compound & space group & case & theory & net spin moment [Bohr magnetons per atom] \\
\hline
Mn$_3$CoB$_2$ & Fmm2 & at the lattice parameters of PdMn$_3$B$_2$ & hybrid DFT (HSE06) & 2.00 \\